Simulation summary

Compound; Space group; System; Method; Remark; ΔHf (EF = E_VBM + Eg/2) [eV]; q minimizing the formation energy E_f(q) at EF = Eg/2 above the VBM [e]
orthorhombic GeAsSe; Pnna; chlorine in an interstitial position (Cl(i)), atoms exchanged with reservoirs of the pure elements; rev-vdW-DF2 with HSE06 band edges; "a lower state may be missing; not converged with the cell's size; not checked against measurements"; 0.16; 0.00